compound  theory  remark  result  experiment
monoclinic TaS3(10-1) on top of rhombohedral CdCl2(0001)  r2SCAN+rVV10  -  minimum atom–atom distance between film and substrate 3.36 Å; interfacial dipole 0.03 eV  -
ZrSe2 monolayer supported on Ti(10-11)  r2SCAN+rVV10  the sheet didn't stay whole  unrelaxed work of separation W_sep 2.616 J m-2; vertical distance between the monolayer and the surface 1.797 Å; contact work function 4.166 eV; shift of the vacuum level caused by the 2D overlayer 0.829 eV  -
trigonal La2O3(0001) covered by zircon-type YVO4(110)  r2SCAN+rVV10 with HSE06 band edges  -  VBO (YVO4 − La2O3) -1.46 eV; CBO (YVO4 − La2O3) -2.28 eV  -
hexagonal LiPd(0001) on top of monoclinic Mg3P2O8(011)  r2SCAN+rVV10  -  minimum atom–atom distance between film and substrate 1.87 Å; interfacial dipole 0.21 eV  -
film of marcasite-type CuSe2(010) on monoclinic HgCdO2(010)  r2SCAN+rVV10 with HSE06 band edges  this method failed a lab check: a barrier's change between two metals on one substrate  n-type Schottky barrier height 0.64 eV; p-type Schottky barrier height 1.21 eV  -
cubic GaP(110) covered by cubic AlP(110)  hybrid DFT (HSE06)  -  VBO (AlP − GaP) -0.58 eV  the interface of AlP with GaP (zincblende): valence band offset 0.55 eV (GaP's edge is the higher)
Pd(001) on YVO4(110)  r2SCAN+rVV10 with HSE06 band edges  -  n-type Schottky barrier height 0.73 eV  -
LaPd3 on Si(111)  r2SCAN with HSE06 band edges  this method failed its lab check  n-type Schottky barrier height 0.61 eV; p-type Schottky barrier height 0.51 eV  -
Rh(111) on PbF2(111)  r2SCAN+rVV10 with HSE06 band edges  -  n-type Schottky barrier height 2.70 eV  -
junction between In0.375Al0.5625Ga0.0625P and InGaAs (In fraction 0.3125), pseudomorphic on GaAs(001)  HSE06 + SOC  -  CBO (In0.3125Ga0.6875As − In0.375Al0.5625Ga0.0625P) -0.365 eV; VBO (In0.375Al0.5625Ga0.0625P − In0.3125Ga0.6875As) -0.890 eV; computed Eg(In0.375Al0.5625Ga0.0625P) 2.133 eV; computed Eg(In0.3125Ga0.6875As) 0.878 eV  -
junction between Ba0.5Sr0.5Ti0.5Ge0.5O3 and AgTaO3, pseudomorphic on AgTaO3(001)  a dielectric-dependent hybrid + SOC  -  VBO (Ba0.5Sr0.5Ti0.5Ge0.5O3 − AgTaO3) -0.456 eV; computed Eg(Ba0.5Sr0.5Ti0.5Ge0.5O3) 4.475 eV; computed Eg(AgTaO3) 3.324 eV  -
PtSTe/WSi2N4 vdW heterojunction  r2SCAN+rVV10  -  interfacial binding energy (Eb) 16.76 meV Å⁻²; vertical distance between the layers 3.655 Å; interfacial dipole 0.16 eV  -
zinc-blende ZnTe(110) covered by monoclinic Lu2SiO5(10-1)  r2SCAN+rVV10 with HSE06 band edges  -  VBO (Lu2SiO5 − ZnTe) -2.94 eV; CBO (Lu2SiO5 − ZnTe) 1.55 eV  -
SrGeO3/NaTaO3 on SrTiO3(001)  a dielectric-dependent hybrid + SOC  -  VBO (SrGeO3 − NaTaO3) 0.514 eV; computed Eg(SrGeO3) 2.206 eV; computed Eg(NaTaO3) 4.452 eV  -
TaC/GaAs(110) interface  DFT (r2SCAN)  -  interface energy 1.19 J m-2  -
chalcopyrite MgGeAs2(101) covered by tetragonal CuInSe2(101), lattice match 2  hybrid DFT (HSE06)  this method missed its lab check  VBO (CuInSe2 − MgGeAs2) -0.36 eV; CBO (CuInSe2 − MgGeAs2) -1.15 eV  -